InGaZnO4 (amorphous), O atom (bonded to 3 In and 1 Zn; 3.39 Å from the defect) at interstitial H (charge -1; as a hydroxyl; nearest metals In at 2.5 Å, In at 2.5 Å, In at 2.6 Å, Zn at 2.9 Å and Ga at 3.1 Å) / HSE06 on r²SCAN geometries (remark: such values missed their lab check; a learned potential made the glass; metals trap two of the electrons, and in HSE06 such forms are almost never as stable as charge +1; includes a lasting rearrangement of the glass) / oxygen-17 quadrupolar coupling C_Q 4.78 MHz